First-principles data

[r2SCAN] tetragonal Hf2ZrAg (P4/mmm, #123): R at λ = 450 nm = 55 %, R at λ = 550 nm = 61 %, R at λ = 633 nm = 63 %, R at λ = 650 nm = 62 %
[r2SCAN] monoclinic Sc6As3PS2 (C2/m, #12): mean net atomic charge of Sc from Bader analysis = 1.68 e, mean net atomic charge of As from Bader analysis = -1.73 e, mean net atomic charge of P from Bader analysis = -1.85 e, mean net atomic charge of S from Bader analysis = -1.51 e